DFT results

r2SCAN meta-GGA gives Ca2YMgO (P4/mmm) a mean atoms-in-molecules (AIM) charge on Ca of 1.23 e, a mean atoms-in-molecules (AIM) charge on Y of 0.81 e, a mean atoms-in-molecules (AIM) charge on Mg of -1.69 e and a mean atoms-in-molecules (AIM) charge on O of -1.58 e.

r2SCAN meta-GGA predicts that SrNi2Ge2 (I4/mmm) has a mean atoms-in-molecules (AIM) charge on Sr of 1.39 e, a mean atoms-in-molecules (AIM) charge on Ni of -0.29 e and a mean atoms-in-molecules (AIM) charge on Ge of -0.41 e.

r2SCAN meta-GGA gives Sc6GeP2Te3 (C2/m) a mean atoms-in-molecules (AIM) charge on Sc of 1.62 e, a mean atoms-in-molecules (AIM) charge on Ge of -1.95 e, a mean atoms-in-molecules (AIM) charge on P of -1.94 e and a mean atoms-in-molecules (AIM) charge on Te of -1.30 e.

r2SCAN meta-GGA predicts that ScRhAl5 (P4/mmm) has a mean atoms-in-molecules (AIM) charge on Sc of 1.33 e, a mean atoms-in-molecules (AIM) charge on Rh of -4.47 e and a mean atoms-in-molecules (AIM) charge on Al of 0.63 e.

r2SCAN meta-GGA predicts that tetragonal neodymium vanadate has a mean atoms-in-molecules (AIM) charge on Nd of 2.30 e, a mean atoms-in-molecules (AIM) charge on V of 2.26 e and a mean atoms-in-molecules (AIM) charge on O of -1.14 e.

r2SCAN meta-GGA predicts that Zr2Be2Tl (Cmmm) has a mean atoms-in-molecules (AIM) charge on Zr of 1.24 e and a mean atoms-in-molecules (AIM) charge on Tl of -1.45 e.

r2SCAN meta-GGA predicts that Mg4RhIn3 (P4/mmm) has a mean atoms-in-molecules (AIM) charge on Mg of 1.49 e, a mean atoms-in-molecules (AIM) charge on Rh of -2.23 e and a mean atoms-in-molecules (AIM) charge on In of -1.25 e.

r2SCAN meta-GGA gives Mg2RhPt9 (P4/mmm) a mean atoms-in-molecules (AIM) charge on Mg of 1.66 e, a mean atoms-in-molecules (AIM) charge on Rh of 0.33 e and a mean atoms-in-molecules (AIM) charge on Pt of -0.41 e.

r²SCAN+rVV10 gives ordered AgAlTe0.5Se1.5 (C2) a mean atoms-in-molecules (AIM) charge on Ag of 0.30 e, a mean atoms-in-molecules (AIM) charge on Al of 2.18 e, a mean atoms-in-molecules (AIM) charge on Te of -1.09 e and a mean atoms-in-molecules (AIM) charge on Se of -1.29 e.

r²SCAN+U gives FeHfSbO6 (P42nm) a mean atoms-in-molecules (AIM) charge on Fe of 2.00 e, a mean atoms-in-molecules (AIM) charge on Hf of 2.76 e, a mean atoms-in-molecules (AIM) charge on Sb of 3.11 e and a mean atoms-in-molecules (AIM) charge on O of -1.31 e.

r2SCAN meta-GGA predicts that CaZn2Ge2 (P4/nmm) has a mean atoms-in-molecules (AIM) charge on Ca of 1.42 e, a mean atoms-in-molecules (AIM) charge on Zn of 0.07 e and a mean atoms-in-molecules (AIM) charge on Ge of -0.78 e.

r2SCAN meta-GGA predicts that Sc3CoAl3Ge2 (P-62m) has a mean atoms-in-molecules (AIM) charge on Sc of 1.50 e, a mean atoms-in-molecules (AIM) charge on Co of -3.44 e, a mean atoms-in-molecules (AIM) charge on Al of 1.26 e and a mean atoms-in-molecules (AIM) charge on Ge of -2.42 e.

r2SCAN meta-GGA gives WNi6Rh (I4/mmm) a mean atoms-in-molecules (AIM) charge on W of 0.96 e, a mean atoms-in-molecules (AIM) charge on Ni of -0.07 e and a mean atoms-in-molecules (AIM) charge on Rh of -0.57 e.

r2SCAN meta-GGA gives FeRu5Al4 (P4/mmm) a mean atoms-in-molecules (AIM) charge on Fe of 0.56 e, a mean atoms-in-molecules (AIM) charge on Ru of -1.76 e and a mean atoms-in-molecules (AIM) charge on Al of 2.06 e.

r²SCAN+rVV10 gives Na4Ac3PuS8 (R-3m) a mean atoms-in-molecules (AIM) charge on Na of 0.87 e, a mean atoms-in-molecules (AIM) charge on Ac of 2.04 e, a mean atoms-in-molecules (AIM) charge on Pu of 1.84 e and a mean atoms-in-molecules (AIM) charge on S of -1.43 e.

r2SCAN meta-GGA gives YSc2Ru2 (P4/mbm) a mean atoms-in-molecules (AIM) charge on Y of 1.26 e, a mean atoms-in-molecules (AIM) charge on Sc of 1.45 e and a mean atoms-in-molecules (AIM) charge on Ru of -2.08 e.